DFT results

vanadium(IV) telluride (VTe2), 2D sheet, bilayer, 180° twist, Te above subsurface Te by LDA (VWN) -> net spin moment 0.00 μ_B/atom
Au2CuPdIn3Sn [Pmm2, No. 25], (3,3) superlattice by DFT-PBE -> D(E) averaged from about 0.4 eV below to about 0.4 eV above EF 0.363 states/eV per atom
BaAs2 [P6/mmm] by DFT-PBE -> cell length a 4.637 Å, length of lattice vector c 4.647 Å, D_calc 5.511 g/cc, average distance from each atom to its closest neighbor 2.966 Å, mean As–neighbor distance (3 nearest neighbors) 2.677 Å
stannic sulfide (SnS2), 2D sheet, 180°-twisted bilayer, S-on-Sn stacking by DFT-HSE06 -> conduction band minimum below the vacuum level 5.04 eV
titanium molybdenum ruthenium carbide TiMo2RuC2 [Imm2, No. 44] by LAK (remark: doubtful: it includes the strain energy of another functional's geometry) -> formation energy -0.17 eV atom⁻¹
Al2SbAs [P-4m2, No. 115], (1,1) superlattice by mBJ -> electron effective mass m* 0.19 mₑ
cadmium scandium selenide CdSc2Se4, 2D sheet, 180°-twisted bilayer, Se-on-Sc stacking by PBE+D3(BJ) (remark: doubtful) -> ionisation energy 5.20 eV
PdPtGeSi [Pc], 2 + 2 superlattice by revPBE -> D(E) averaged from about 0.4 eV below to about 0.4 eV above EF 0.286 states/eV per atom
TaNbSb4 [P2/c], 2 + 2 superlattice by DFT-PBEsol -> D_calc 9.504 g/cc, average distance from each atom to its closest neighbor 2.838 Å, cell length a 8.297 Å, b-axis lattice constant 7.256 Å, length of lattice vector c 10.23 Å, conventional-cell β 120.3 degrees
hafnium zirconium carbide HfZrC2 [P-6m2, No. 187] by MACE-MPA-0 (machine-learned potential) -> formation energy -0.78 eV atom⁻¹
scandium indium gallium oxide ScInGa2O6 [P-3m1, No. 164], (1,1) superlattice by DFT-PBEsol -> reciprocal of the direction-averaged inverse hole effective mass 2.254 mₑ
cadmium dichloride (CdCl2), 2D sheet, bilayer, 180° twist, Cl on top of Cl by DFT-HSE06 -> ionisation energy 8.94 eV